BeCdGe₂As₄ [I4̄] | SevenNet-0 (machine-learned potential) | volume per atom: 23.1 Å3/atom
Sr₂FeNbO₆ (strontium iron niobate) [Fm3̄m] | PBEsol (remark: not the ground state; doubtful: two programs disagree under PBEsol) | spin polarization P close to the Fermi level: -9.06 %
CaGa₂Se₄ (calcium selenogallate) [I422] | PBEsol | lowest zone-center optical phonon frequency (negative if imaginary): 60.11 1/cm | mean electronic dielectric constant ε∞: 7.695 | directionally averaged long-wavelength refractive index: 2.774 | extraordinary minus ordinary refractive index: 0.413
MgLaPt₂Al₂ [P3̄m1] | MACE-MPA-0 (machine-learned potential) | volume per atom: 20.0 Å3/atom